DFT results

Tl₄Nb₂S₁₁ (thallium niobium sulfide) [P1̄] (on the r2SCAN+rVV10 structure) was studied in DD-r2SCANH with spin-orbit coupling, where its theoretical min. direct gap equals 2.08 eV.